Computed values

compound & space group & case & theory & remark & result \\
\hline
MoZrTi2Se8 & - & neutral titanium monovacancy (V_Ti) in a sheet, 24-atom cell, from the pure elements & PBEsol & - & E_form 5.0 eV \\
rock-salt ScSe & Fm-3m & (110) surface, 21.0 Å film & BEEF-vdW & doubtful: it includes the strain energy of another functional's geometry & surface energy σ 0.8 J/m² \\
LaGe & Cmcm & (100) surface, 4.5 Å film & r2SCAN & - & near-Fermi-level density of states (DOS, window half-width ≈ 0.2 eV) 0.563 states/eV per atom \\
Ni3Ti3GeSi2 & - & (10-10) thin film, about 10 Å thick (on the ordered crystal's own axes), with Pb for the outermost Si & optB88-vdW & - & near-Fermi-level density of states (DOS, window half-width ≈ 0.2 eV) 0.834 states/eV per atom \\
IrRuTaSc & F-43m & substitutional hafnium on the tantalum site (Hf_Ta), 1 in 8 & HSE06 & - & near-Fermi-level density of states (DOS, window half-width ≈ 0.4 eV) 0.622 states/eV per atom \\
AlCr4 & I4/m & (110) surface, 13.6 Å film & r2SCAN & - & calculated energy band gap 0.0 eV \\
CaO3 & - & (010) thin film, about 9 Å thick & v2-sregTM & - & E_vac − E_VBM 5.1 eV \\
NiCu & C2/m & (001) surface, 4.2 Å film & vdW-DF-cx & - & near-Fermi-level density of states (DOS, window half-width ≈ 0.2 eV) 1.336 states/eV per atom; maximum local spin moment 0.376 μ_B \\